the gas-phase dissociative electron attachment e⁻ + Ge(hmds)(OH) → Ge(OH)⁻ + hmds, hmds: bis(trimethylsilyl)amido / ωB97M-V//ωB97X-D3(BJ) (remark: not checked against measurements) / 0 K thermochemical limit for the reaction 3.38 eV
polar Pca2₁ phase of HfO2 with 3.12 cat.% Ca and 3.12 cat.% W, stress-free, one Hf30CaWO64 SQS, monodomain, 1 = long axis, 3 = polarization direction with fluorite as the nonpolar reference / HSE06 (remark: not checked against measurements) / piezoelectric coefficient e33 -1.41 C/m² / piezoelectric coefficient e31 -2.42 C/m² / piezoelectric coefficient e32 -1.54 C/m² / piezoelectric coefficient e15 -0.39 C/m² / piezoelectric coefficient e24 0.53 C/m²
vanadium disilicide (P6222), freestanding nanowire (growth direction [0001], diameter 0.82 nm), 27 atoms per unit cell, composition V9Si18 / RPBE on rescaled r2SCAN geometries / N(EF) 0.448 states/(eV atom)
N2O* dissociation to NO* and N* on the PhEt-covered Mo(110) surface (1.7 PhEt/nm²), 1.75 nm² cell, PhEt: ethylbenzene / RPBE//rev-vdW-DF2 (remark: not checked against measurements; it may split as it lands; the search may have missed a lower arrangement of the layer) / ΔE of reaction with adsorbates at infinite separation -2.11 eV
HfZrO4 (Pc), Ga on Hf's site next to Ti on Hf's site, polar orthorhombic phase, Hf and Zr in alternate (001) planes, charge -1, atom: Ga with 6 O at 1.91 to 2.35 Å, part of the defect / r2SCAN ΔSCF (remark: such values missed their lab check, which had only other elements) / Ga 2p BE shift referenced to the gallium-on-hafnium defect with charge -1 0.11 eV / initial-state component of the Ga 2p XPS chemical shift, referenced to gallium substituting for hafnium in the -1 charge state 0.12 eV / Ga 2p XPS shift due to final-state effects (referenced to gallium substituting for hafnium in the -1 charge state) -0.01 eV
interstitial H atom near the interface of an Al2O3 layer on Ge(001), interface 2, lower Ge (001) face/Al2O3, 6.8 Å on the Ge side, 2 Ge coordination for charge +1, 1 Ge coordination for charge -1 / HSE06 (remark: one site in one model; not converged with the cell's size; this method missed its lab check) / effective Hubbard correlation energy U of the defect at charge 0 -0.16 eV
cobalt monosilicide (P213), freestanding 0.76 nm thick membrane with (111) surface orientation, made, Cl-covered top face (3 atoms per nm², ordered), Co termination cut 0.71 Å above the next Si layer, opposite face unlike it, 12 atomic planes, current along [10-1] at 300 K, decomposed by projecting on atomic spheres / r2SCAN (remark: magnetic here, unlike the bulk, perhaps spuriously; functionals differ widely on its moments) / fraction of the ballistic conductance carried by layer 12 from the top (Si) 1.7 %
single Ag atom on unsupported pristine trigonal-prismatic (1H) monolayer WSe2 at 4% equibiaxial tensile strain, adatom at its adsorption site, supercell with 81 sheet atoms / r2SCAN+rVV10 / HOMO level, with the atom-side vacuum level as zero -4.32 eV / LUMO level, with the atom-side vacuum level as zero -4.25 eV
thermal ALD of MoSi2 on Mo/Si-terminated tetragonal MoSi2(110) from Mo(N(CH3)2)4, then SiHCl3, then H2, doses: 10 Pa for 2 s then 100 Pa for 10 s then 100 Pa for 10 s, with 5 s purges / a mean-field microkinetic model on r2SCAN+rVV10//rev-vdW-DF2 (worse than guessing on published processes) (remark: this model missed its lab check; growth from the precursor alone may be false; the model has no sink for the precursor's carbon, so any that stays limits growth; some by-products' volatility is assumed; unlimited, CVD-like growth from an endless supply of gas, with solid C favoured; the amount may depend on the film's assumed reach; the precursor alone deposits more if its residues can form a compound) / net number of Mo atoms deposited per unit area per cycle at 400 °C 34 atoms/nm² / net number of Si atoms deposited per unit area per cycle at 400 °C 68 atoms/nm²
gaseous SeBr2, name: selenium dibromide / G0W0@ωB97X-D3(BJ)//ωB97X-D3(BJ) / binding energy of the occupied level numbered 1 from the HOMO, degenerate sets counted once 9.0 eV / binding energy of the occupied level numbered 2 from the HOMO, degenerate sets counted once 10.9 eV / binding energy of the occupied level numbered 3 from the HOMO, degenerate sets counted once 11.3 eV / binding energy of the occupied level numbered 4 from the HOMO, degenerate sets counted once 12.6 eV / binding energy of the occupied level numbered 5 from the HOMO, degenerate sets counted once 13.3 eV / binding energy of the occupied level numbered 6 from the HOMO, degenerate sets counted once 14.1 eV
reaction RhCp(CO)2* → Rh(cyclo[CCHCHCHCH])(CO)2* + H* on Rh(211) precovered with 7.9 NH per nm², periodic surface cell of 1.78 square nanometres / rev-vdW-DF2 (remark: this method missed its lab check on clean surfaces' barriers; an adsorbate's ring lies on the surface, and has nearly left its metal; the barrier may be too low, as DFT didn't follow the whole path; DFT didn't follow the whole path; the saddle is mainly another motion than the bond's breaking) / barrier height from the adsorbed reactant to the transition state 0.93 eV
wurtzite GaN (P63mc), Cd on Ga's site next to Ge on Ga's site, charge +1, spin 1/2, about C1 symmetry, nucleus: N with 3 Ga at 1.90 to 1.93 Å and 1 Cd at 2.13 Å, 3.54 Å from the atom with the most spin / r2SCAN on HSE06 geometries / quadrupolar coupling constant CQ for nitrogen-14 0.66 MHz / integrated spin magnetization in the atom's Voronoi volume 0.070 electrons